B3LYP-D4/C-PCM with 12 explicit outer waters run on [Ba(C2H4NO2)(H2O)8]+ (solvent: water), tricapped trigonal prismatic, singlet, ligand bound by 1 carboxyl O; ligand, in any protonation state: glycinate finished: mean coordination bond length ⟨Ba–O(carboxyl)⟩ = 2.855 Å, average barium–water bond length = 2.900 Å, number of hydrogen bonds donated to outer-sphere water molecules = 11, number of H-bonds accepted from outer-shell waters = 6